Q: What does rev-vdW-DF2 give for Al(111) with one Al atom 4.7 Å below the surface replaced by Si (remark: this method missed its lab check on pure metals)?
A: The E<sub>sub</sub> (Si replacing Al, solid Si and Al as references) is 0.46 eV.

Task: estimate the r²SCAN result for an O atom (bonded to 1 In, 2 Ga and 1 Zn; to 2 Ga and 1 Zn without the defect; 2.41 Å from the defect) at an O vacancy holding one H (charge -1; as H on metal; the missing O was bonded to 2 In, 1 Ga and 1 Zn; nearest metals In at 2.0 Å, In at 2.2 Å, Ga at 2.2 Å, Zn at 2.3 Å and Ga at 3.5 Å) in amorphous In-Ga-Zn oxide (In:Ga:Zn = 1:3:2) (remark: such values missed their lab check; a learned potential made the glass; metals trap two of the electrons, and in HSE06 such forms are almost never as stable as charge +1).
Answer: electric quadrupole coupling constant C_Q of the O-17 nucleus -3.09 MHz and asymmetry parameter of the nuclear quadrupole interaction 0.50

Q: What does harmonic transition-state theory on r²SCAN+rVV10//rev-vdW-DF2 give for the reaction Si(CH3)(OC(CH3)(CHC(CH3)(O)))* → SiOC(CH3)(CHC(CH3)(O))* + CH3* on Co(0001) (remark: the same calculation in rev-vdW-DF2 missed its lab check on barriers)?
A: The log10 of the forward rate constant in s⁻¹ at 200 °C is -9.7, the log10 of the forward rate constant in s⁻¹ at 300 °C is -5.7, the log10 of the forward rate constant in s⁻¹ at 400 °C is -2.9 and the log10 of the reverse rate constant in s⁻¹ at 300 °C, per site at unit coverages is 1.2.

Task: estimate the HSE06-D3//r²SCAN+rVV10 result for benzaldehyde adsorbed on Si0.5Ge0.5(100)-(2×1), with one H on each dimer atom (coverage 0.82 per nm², intact) (remark: not checked against measurements; one random arrangement of the alloy; at best metastable, as a reacted form is lower in r2SCAN+rVV10).
Answer: adsorption energy E<sub>ads</sub> (negative = exothermic) -0.50 eV

Task: estimate the PW6B95-D3(BJ)//ωB97X-D3(BJ) result for the vapor-phase ligand metathesis of MoOF<sub>4</sub> with AlH<sub>3</sub> giving MoH(O)F<sub>3</sub> and AlH<sub>2</sub>F (remark: not checked against measurements).
Answer: relative enthalpy ΔH of the singlet TS in step 2 of 2 at 298 K (separated reactants as zero) -122.3 kJ mol⁻¹

Task: estimate the HSE06 result for Ru<sub>Ge</sub> in rutile germanium(IV) oxide (in its lowest form at each charge) (remark: the supercell may bias an open shell's anisotropy; not checked against measurements).
Answer: biaxial strain coefficient of the formation energy ((001) plane, tensile strain positive) in charge state -1, Fermi energy at the valence-band maximum -66 meV/% and rate of change of formation energy with axial tensile strain, stress applied along [100] only, charge -1, electron chemical potential at the valence band maximum -18 meV/%

Q: What does ωB97X-D3(BJ) give for gaseous AlH(iBu)⁺ (singlet, cation of: hydrido(isobutyl)aluminium)?
A: The stockholder (Hirshfeld) charge on Al is 0.75 e, the Hirshfeld charge on the terminal H atom bonded to the central Al is -0.09 e and the Hirshfeld charge on the isobutyl ligand is 0.33 e.

Task: estimate the rev-vdW-DF2 result for the MoI<sub>4</sub>* + H* -> MoI<sub>3</sub>* + HI* step on the Si-terminated Mo<sub>3</sub>Si(110) slab (remark: this method puts whole depositions too far uphill).
Answer: energy change of the surface reaction, each species adsorbed on its own 0.10 eV

Q: What does HSE06 give for a (-311) twinning interface in monoclinic HfO<sub>2</sub> (remark: not checked against measurements)?
A: The W<sub>sep</sub> is 2.03 J/m^2.

Task: estimate the RPBE//rev-vdW-DF2 result for the loss of one H atom from adsorbed CH<sub>2</sub>NH<sub>2</sub> to the Ir(111) surface, leaving CH<sub>2</sub>NH* and H*.
Answer: activation energy (E<sub>a</sub>) relative to the adsorbed reactant state 1.33 eV

Q: What does DD-r²SCAN give for As on Si's site in β-Si3N4 (P63/m) (net spin 1 μB at charge -4 and 0 μB at charge -5) (remark: it has rearranged away from the named sites; one charge is never the lowest (negative U); an unsure charge correction; such values missed their lab check)?
A: The vertical excitation energy from the defect level to the CBM, initial charge state -5 is 1.79 eV and the vertical luminescence energy for valence-band hole capture, initial defect charge -5 is 5.16 eV.

Q: What does r²SCAN-D4//ωB97X-D3(BJ) give for the appearance of Cl⁺ from gaseous SnCl<sub>3</sub>(NCO) under electron impact (co-products: SnCl<sub>2</sub>(NCO) + 2 e⁻) (remark: not checked against measurements)?
A: The 0 K thermochemical limit for the reaction is 16.51 eV.

Task: estimate the scalar-relativistic LDA result for the sulfur–lanthanum neutral-atom pair in isolation (lowest electronic state found, head-on collision, by centre-of-mass energy) (remark: not checked against measurements).
Answer: distance of closest approach r<sub>0</sub> at E = 1 eV 1.728 Å, distance of closest approach r<sub>0</sub> at E = 3 eV 1.683 Å, distance of closest approach r<sub>0</sub> at E = 10 eV 1.566 Å, distance of closest approach r<sub>0</sub> at E = 30 eV 1.380 Å, distance of closest approach r<sub>0</sub> at E = 100 eV 1.111 Å and distance of closest approach r<sub>0</sub> at E = 300 eV 0.833 Å

Task: estimate the scalar-relativistic PBE0 result for the argon–palladium neutral-atom pair in isolation (lowest electronic state found, head-on collision, by centre-of-mass energy) (remark: not checked against measurements).
Answer: distance of closest approach r<sub>0</sub> at E = 1000 eV 0.571 Å and distance of closest approach r<sub>0</sub> at E = 3000 eV 0.3898 Å

Task: estimate the HISS result for interstitial H near the interface of amorphous SiO2 on amorphous InGaZnO4 (model 2) (0.6 Å into the amorphous InGaZnO4 from interface 1, bonded to 1 O at charge +1, bonded to 1 In + 1 Zn at charge -1, Fermi level at the VBM of amorphous InGaZnO4, against H2 molecules) (remark: one site in one model; not checked against measurements).
Answer: E<sub>form</sub>(q = -1) 3.84 eV

Task: estimate the RPBE//rev-vdW-DF2 result for the reaction CH3C(C)CH* → CH3C(C)C* + H* on Ru(0001) (remark: not checked against measurements).
Answer: energy change of the surface reaction, each species adsorbed on its own 0.14 eV

Task: estimate the transition-state theory on rev-vdW-DF2//r²SCAN+rVV10 result for HfI4 adsorbed on a full inhibitor layer of butanal (bound by butanal → C4H7O* + ½ H2; 4.0 per nm²), less one molecule per cell, on bare W(110) (1.48 nm² cell, gas at 10 Pa) (remark: not checked against measurements; with estimated vibrations).
Answer: log10 of the equilibrium fractional coverage by the intact molecule at 250 °C, ignoring reactions -0.4

Q: What does ωB97M-V//ωB97X-D3(BJ) give for the gas-phase dissociative ionization e⁻ + C2F3Cl → CFCl + CF2⁺ + 2 e⁻ (parent molecule: chlorotrifluoroethylene)?
A: The 0 K thermochemical limit for the reaction is 14.82 eV.

Task: estimate the LAK on r²SCAN geometries result for an O atom (bonded to 1 Ga and 2 Zn; 3.16 Å from the defect) at interstitial H (charge -1; as a hydroxyl; nearest metals Zn at 2.5 Å, Zn at 2.6 Å, Ga at 2.9 Å, In at 3.4 Å and Ga at 3.5 Å) in amorphous In-Ga-Zn oxide (In:Ga:Zn = 1:1:2) (remark: such values missed their lab check; a learned potential made the glass; metals trap two of the electrons, and in HSE06 such forms are almost never as stable as charge +1; the sign means little, as η is near 1).
Answer: electric quadrupole coupling constant C_Q of the O-17 nucleus -4.11 MHz

Task: estimate the harmonic transition-state theory on rev-vdW-DF2 result for decomposition of adsorbed Rh(CO)<sub>4</sub> to adsorbed Rh(CO)<sub>3</sub> and adsorbed CO on the Rh(111) surface (remark: this method missed its lab check on barriers; a ligand is bound by another atom than usual; no saddle, as the path falls straight to the products).
Answer: log10 of the forward rate constant in s⁻¹ at 200 °C 12.4, log10 of the forward rate constant in s⁻¹ at 300 °C 12.5 and log10 of the forward rate constant in s⁻¹ at 400 °C 12.5

Task: estimate the PBE0-D3(BJ) result for gaseous [Ge(OtBu)2]2.
Answer: shortest Ge-O distance, centre to ligand 1.822 Å, maximum Ge-O distance between the central atom and its ligands 1.982 Å, IAO charge on the central Ge 0.75 e, Bader charge of the central Ge atom 1.32 e and interatomic distance between the two central atoms 3.162 Å

Task: estimate the HSE06 on r²SCAN geometries result for an In atom (with a share of the trapped electrons; neighbours O at 2.10, 2.16, 2.25 and 2.26 Å; nearest metal Ga at 2.63 Å; 1.86 Å from the defect) at an O vacancy (charge 0; the missing O was bonded to 2 In and 1 Ga; nearest metals Ga at 1.7 Å, In at 1.9 Å, In at 2.7 Å, In at 3.5 Å and In at 3.6 Å) in amorphous InGaZnO4 (remark: such values missed their lab check, which had only other elements; a learned potential made the glass).
Answer: QCC C_Q for In-115 -262 MHz and asymmetry parameter of the nuclear quadrupole interaction 0.58

Task: estimate the PBEsol result for the (111) surface of copper.
Answer: work function φ 4.93 eV

Task: estimate the r²SCAN on r²SCAN+rVV10 geometries result for an unsupported 2-cation-layer ZrO<sub>2</sub> (111) slab cleaved from the cubic Fm-3m phase (bare, held to its symmetry) (remark: not checked against measurements; keeps its phase only while its symmetry is held).
Answer: specific surface energy (mean of both faces) 1.01 J/m^2, E − E(bulk monoclinic P21/c) 869.4 meV per cation and unsigned vacuum potential jump ΔV<sub>vac</sub> between opposite faces 0.00 eV